{"compound": "BaSrCa5Bi2SiO6", "space_group": "Fmm2, #42", "method": "HSE06", "computed band gap [eV]": 1.51}
{"compound": "calcium magnesium nitride (Ca7Mg2N6)", "space_group": "C2/m, #12", "method": "r²SCAN+U", "computed band gap [eV]": 2.37}
{"compound": "lithium copper oxide (LiCuO2)", "space_group": "C2/m, #12", "method": "r²SCAN+U+rVV10", "formation energy [eV/atom]": -1.24}
{"compound": "L12 TmPt3", "method": "r2SCAN", "density [g/cm³]": 18.77, "energy above competing phases [meV/atom]": -144, "states at Fermi level [per eV per atom]": 0.72}
{"compound": "Sr7PtSn8O24", "space_group": "P4/mmm", "method": "r²SCANh", "computed band gap [eV]": 2.14}
{"compound": "gallium aluminum oxide (Ga4Al2O9)", "space_group": "C2/m, #12", "method": "HSE06", "volume [Å³/atom]": 10.2}
{"compound": "Sc-Pt-Cd compound ScPt2Cd", "space_group": "Fm-3m, #225", "method": "r2SCAN", "magnetic moment [μB/atom]": 0.00}
{"compound": "thallium bismuth sulfide(10-17)", "space_group": "R-3m, #166", "method": "r2SCAN", "surface energy [J/m2]": 0.24}
{"compound": "Sc3AsSe3", "space_group": "Pm-3m, #221", "method": "r²SCAN+rVV10", "bulk modulus [GPa]": 83}
{"compound": "CsInSe", "space_group": "Cmcm", "method": "r2SCAN", "formation energy [eV/atom]": -0.97}
{"compound": "ordered Sc0.5Al0.5N", "space_group": "R-3m, #166", "method": "r2SCAN", "volume [Å³/atom]": 9.8}
{"compound": "LaTa2O5N", "space_group": "Pnma, #62", "system": "ion: Cu, by: interstitial, directions: 1", "method": "HSE06 (on a learned potential's structures, which DFT didn't relax again where its forces were small, with any size correction from that potential's own relaxations, and in HSE06's lattice)", "remark": "here with no correction for the supercell's size", "migration barrier for interstitial Cu along the easiest path, by HSE06 [eV]": 1.46}
{"compound": "Hf3Si2N6", "space_group": "R-3m, #166", "method": "r2SCAN", "formation energy [eV/atom]": -1.47}
{"compound": "TaCu3Po3Se", "space_group": "R3m, #160", "method": "r2SCAN", "computed least direct gap [eV]": 1.60}
{"compound": "actinium ruthenium silicide (AcRuSi)", "space_group": "P4/nmm, #129", "method": "r2SCAN", "remark": "the magnetic order is undecided", "magnetic moment [μB/atom]": 0.03}
{"compound": "HfGe2O6", "space_group": "C2/c, #15", "method": "r²SCAN+rVV10", "density-of-states mass of the electrons [mₑ]": 0.55, "density-of-states mass of the holes [mₑ]": 4.64, "electrons' least distance to the next band, among the states near their edge [eV]": 1.64, "electron mass in the lightest direction [mₑ]": 0.42, "electron mass in the heaviest direction [mₑ]": 0.85, "distance from the electrons' edge to the other spin's [eV]": 0.00}
{"compound": "cobalt scandium sulfide (CoSc5S4)", "space_group": "I4/m, #87", "method": "r2SCAN", "density [g/cm³]": 3.77, "energy above competing phases [meV/atom]": 84, "cohesive energy [eV/atom]": 5.34, "states at Fermi level [per eV per atom]": 0.12}
{"compound": "KNa2Th2Mg4P4N2Cl", "space_group": "I4/mmm, #139", "method": "r²SCAN+rVV10", "volume [Å³/atom]": 21.0}
{"compound": "Sr3ZnTe4", "space_group": "P-421c", "system": "neutral Te vacancy", "method": "HSE06", "change of the net moment by a vacancy [μB]": 0.00}
{"compound": "columbite-type magnesium metavanadate", "space_group": "Pbcn, #60", "method": "r2SCAN", "bulk modulus [GPa]": 149}
{"compound": "copper hafnium iodide (Cu2HfI6)", "space_group": "Pc, #7", "system": "I vacancy", "method": "the study of a defect in HSE06 (with r²SCAN+rVV10's lattice and size correction)", "defect's donor level by HSE06, below the conduction-band bottom [eV]": 0.61, "defect's acceptor level by HSE06, above the valence-band top [eV]": 2.48, "defect's deepest level by HSE06, from the nearer band edge [eV]": 0.61}
{"compound": "Zr6C2N", "space_group": "C2/m", "method": "r2SCAN", "shear modulus [GPa]": 41, "Young's modulus [GPa]": 112}
{"compound": "RbBiO2", "space_group": "C2/c", "method": "HSE06", "computed band gap [eV]": 3.17}
{"compound": "AcNiIrGa2", "space_group": "P4/nmm", "method": "LDA", "formation energy [eV/atom]": -0.62}
{"compound": "rubidium fluoride", "space_group": "P6_3/mmc, #194", "method": "DD-r²SCANH with spin-orbit coupling", "computed band gap [eV]": 11.12, "expt.": "RbF (phase not stated): band gap = 10.3 eV (single crystal, direct)"}
{"compound": "scandium magnesium ruthenium arsenide (Sc4MgRu6As6)", "space_group": "Im-3m, #229", "system": "(110) surface", "method": "r2SCAN", "surface energy [J/m2]": 1.67}
{"compound": "SrSc2Sn2Se", "space_group": "Pmmn", "system": "(001) surface", "method": "r²SCAN+rVV10", "work function [eV]": 1.92}
{"compound": "Zr2SiO6", "space_group": "I41/a", "method": "HSE06", "computed least direct gap [eV]": 5.70, "computed band gap with spin-orbit coupling [eV]": 5.62}
{"compound": "Sc-Cu compound Sc8Cu7", "space_group": "Pm-3m, #221", "system": "treated as non-magnetic", "method": "r²SCAN+rVV10", "formation energy [eV/atom]": -0.19}
{"compound": "Cu4Sn3As", "space_group": "P3m1", "system": "(0001) surface", "method": "r²SCAN+rVV10", "surface energy [J/m2]": 0.54}
{"compound": "barium vanadium nitride (Ba2VN3)", "space_group": "Cmce, #64", "method": "the study of doping limits (r²SCAN, against HSE06's band edges)", "p-type doping limit above the valence-band top [eV]": 0.39, "n-type doping limit below the conduction-band bottom [eV]": -0.63, "higher doping limit [eV]": 0.39}
{"compound": "Y-Pd-Sn compound YPd6Sn", "space_group": "Fm-3m, #225", "method": "PBEsol", "volume [Å³/atom]": 16.1}